Simulation summary

MACE-MPA-0 (machine-learned potential) run on In2GaPSb2 in I-4m2, neutral Va_Ga, 30-site supercell, all Δμ = 0 relative to the elemental phases finished: ΔE_f = 1.08 eV
MS0 run on Mg2CdZnO4 in P4/mmm, neutral Va_Mg (site 2 of 2), 32-site supercell, all Δμ = 0 relative to the elemental phases (remark: doubtful: it includes the strain energy of another functional's geometry) finished: ΔE_f = 6.87 eV
LDA run on Ag4SnBi in F-43m, neutral Va_Ag, 24-site supercell, all Δμ = 0 relative to the elemental phases (remark: doubtful: it includes the strain energy of another functional's geometry) finished: ΔE_f = 0.94 eV
PET-MAD-S 1.6+D3(BJ) (machine-learned potential) run on SrYCuS3 in Cmcm, neutral Y vacancy, 36-atom cell, from the pure elements finished: ΔE_f = 8.65 eV
HSE06 run on Pd8Zn2P in P4/mmm, neutral P vacancy, 44-atom cell, from the pure elements (remark: doubtful: it includes the strain energy of another functional's geometry) finished: ΔE_f = 4.07 eV
optB86b-vdW run on CoAl6Si2 in P31m, neutral Al_Si, 27-site supercell, all Δμ = 0 relative to the elemental phases (remark: doubtful: it includes the strain energy of another functional's geometry) finished: ΔE_f = 0.42 eV
r²SCAN+rVV10 run on Ba2Pt4Ga3Sb in C222, neutral Sb_Pt (site 1 of 3), 30-site supercell, all Δμ = 0 relative to the elemental phases (remark: doubtful: it includes the strain energy of another functional's geometry) finished: ΔE_f = 0.85 eV
PBEsol run on Sn5Ge2Si3 in Imm2, neutral Sn_Ge (site 2 of 2), 30-site supercell, all Δμ = 0 relative to the elemental phases finished: ΔE_f = 0.02 eV
PBEsol run on UPdSb2 in P4/nmm, neutral Pd_i, 32-site supercell, all Δμ = 0 relative to the elemental phases finished: ΔE_f = 0.63 eV
r²SCAN+D3(BJ)+SOC run on HfTi4S10 in P-3m1, neutral Va_Ti (site 1 of 2), 45-site supercell, all Δμ = 0 relative to the elemental phases (remark: doubtful: it includes the strain energy of another functional's geometry) finished: ΔE_f = 6.33 eV
PBEsol run on La3Si2N3O4 in I-4m2, neutral Va_La (12-fold site), 60-site supercell, all Δμ = 0 relative to the elemental phases finished: ΔE_f = 8.47 eV
r2SCAN run on In4NP3 in P3m1, neutral P vacancy (site 1 of 3), 32-atom cell, from the pure elements finished: ΔE_f = 2.40 eV
PET-OMat-S (machine-learned potential) run on Nb2GaC in R-3m, neutral Va_Nb, 28-site supercell, all Δμ = 0 relative to the elemental phases finished: ΔE_f = 2.89 eV
PET-OMat-S (machine-learned potential) run on Y5Sc3Sb8 in R-3m, neutral Va_Sb (next to 3 Sc and 3 Y), 32-site supercell, all Δμ = 0 relative to the elemental phases finished: ΔE_f = 3.01 eV
r²SCAN+D3(BJ)-ATM+SOC run on InGa3N2Sb2 in R3m, neutral Sb-on-In antisite, 32-atom cell, from the pure elements (remark: doubtful: it includes the strain energy of another functional's geometry) finished: ΔE_f = 1.44 eV
PET-OMAD-S (machine-learned potential) run on Pd5SnTe2, neutral Va_Pd (10-fold site) in a sheet, 32-site supercell, all Δμ = 0 relative to the elemental phases finished: ΔE_f = 1.21 eV